Compound & System & Functional & Remark & log10[uptake rate on Mo(110) / uptake rate on SiO$_{2}$] at 150 °C & log10[uptake rate on Mo(110) / uptake rate on SiO$_{2}$] at 250 °C & log10[uptake rate on Mo(110) / uptake rate on SiO$_{2}$] at 350 °C \\
\hline
bare Mo(110) as against amorphous SiO$_{2}$ with 4.1 × 10¹⁴ OH/cm² & initial uptake of Mo(CO)6 after the inhibitor benzenethiol (100 Pa; a full layer wherever it stays), partial pressure of the precursor: 10 Pa & transition-state theory on r2SCAN+rVV10 (no better than guessing on published processes) & this method missed its lab check on sticking probabilities; first steps on ideal surfaces, not a film's selectivity; one patch of a glass that a learned potential made; the slab has a lower form; this approach missed its lab check on selectivity; uptake on Mo(110) may be too high & 3.7 & 2.4 & 1.5 \\